Computed values

| crystal | space group | case | method | remark | result |
|---|---|---|---|---|---|
| GaNbZn2 | P4/mmm, tetragonal | ε_[100] = -2.25%, uniaxial | HSE06 | - | lowest Γ-point phonon frequency excluding acoustic modes (imaginary reported as negative) 152.4 cm⁻¹ |
| AsTe2Y3 | P-3m1, trigonal | +1.5% isotropic strain within the (0001) plane | r2SCAN | - | relative change in the (0001) interplanar spacing -1.532 % |
| GaPS2Se2 | P1, triclinic | - | PBEsol | - | theoretical minimum direct band gap 2.175 eV |
| AgAuSn8 | C222, orthorhombic | +2% isotropic strain within the (100) plane | HSE06 | - | mean in-plane stress (negative in compression) 1.578 GPa |
| NNbSiW | Pmm2, orthorhombic | - | PET-MAD-S 1.6 (machine-learned potential) | - | cell volume per atom 13.3 Å³ per atom |
| HfP2 | P4/nmm, tetragonal | - | OFR2 | - | theoretical VBM–CBM gap 0.00 eV |
| KBa2TlI6 | R3 | - | PBEsol | - | K0 13 GPa |
| MnSn | P213 | on the lattice of MnGe | r2SCAN | without LO-TO splitting | maximum zone-center phonon frequency (no LO-TO splitting) 342 cm⁻¹ |
| ILi6O5P | F-43m, cubic | - | PBEsol | without LO-TO splitting | maximum zone-center phonon frequency (no LO-TO splitting) 997 cm⁻¹ |
| Li3ErBi2 | P-3m1 | - | PET-OMat-S (machine-learned potential) | - | cell volume per atom 22.7 Å³ per atom |
| MgSc2Zr | Pmmm, orthorhombic | - | LDA | - | cell volume per atom 21.9 Å³ per atom |
| HgMgTe2 | P3m1, trigonal | at p = 1 GPa | SG4 | - | cell volume per atom 33.1 Å³ per atom |
| Hf2Se8SnZr | C2/m, monoclinic | - | r2SCAN+rVV10 | - | mean bond length at the Se site for 3-fold coordination 2.692 angstrom |
| AlCuNiTa | F-43m, cubic | - | r2SCAN | - | density of states within about 0.2 eV of the Fermi energy 0.431 states/eV per atom; Fermi-surface average of vF 4.780 10⁵ m/s |
| GaLa3Zn2 | P4/mmm, tetragonal | (100)-plane biaxial strain: +1.5%, cell clamped out of plane | HSE06 | - | lowest Γ-point phonon frequency excluding acoustic modes (imaginary reported as negative) 55.55 cm⁻¹ |
| CGeTi2 | R3m, rhombohedral | - | r2SCAN | - | cell volume per atom 13.3 Å³ per atom |